DFT results

Within derived from HSE06, and from the study of a defect (r2SCAN, against HSE06's band edges), the H$_{i}$ defect in Bi$_7$Ta$_3$O$_{18}$ (bismuth tantalum oxide) in #1 is found to have a formation energy of H⁺ with the Fermi level at the H donor level of 1.32 eV.